We ran RPBE on tetragonal Au₂InLu₂ in P4/mbm, No. 127 (remark: not checked against measurements; the lattice has imaginary phonons at 295 K in one or more functionals) and found that its spin-summed Fermi surface area is 19.4 Å⁻², its ⟨v_F⟩ is 5.78 ×10⁵ m/s and its electronic density of states at the Fermi energy, N(E_F) is 0.581 states/(eV atom).

When monoclinic CoGe in C2/m is calculated with HSE06 (remark: not checked against measurements; this method has a lower state, which isn't used), the spin-summed Fermi surface area is 25.0 Å⁻², the ⟨v_F⟩ is 7.03 ×10⁵ m/s and the electronic density of states at the Fermi energy, N(E_F) is 0.298 states/(eV atom).